Calculated properties

| crystal | symmetry | method | θ_D^el [K] |
|---|---|---|---|
| SnSi4C | Imm2, no. 44 | PET-OMat-S (machine-learned potential) | 461.8 |